molybdic oxide-II in P21/m, Cd_Mo center, sublattice concentration 1/8
functional: r2SCAN+rVV10
length of lattice vector a: 4.041 Å
b lattice parameter: 3.674 Å
c-axis length: 6.868 Å
mean distance between the dopant and its 4 nearest neighbours: 2.192 Å
atomic volume change ΔΩ/Ω0: 0.805 %

rhombohedral dibismuth tritelluride, Si_Bi center, sublattice concentration 1/14
functional: r2SCAN+D3(BJ)
length of lattice vector a: 4.365 Å
c-axis length: 31.41 Å
mean distance between the dopant and its 6 nearest neighbours: 3.006 Å
atomic volume change ΔΩ/Ω0: -1.929 %